Computed values

film of PtO₂(100) on TbN(100) | r²SCAN+rVV10 with HSE06 band edges (remark: 4f levels left out) | valence offset (film less substrate) -0.954 eV | conduction offset (film less substrate) 0.430 eV
Ag₂O₃(010)/InP(110) | r²SCAN+rVV10 | work of separation 4.30 J/m² | shortest distance across 1.51 Å | interface dipole 0.783 eV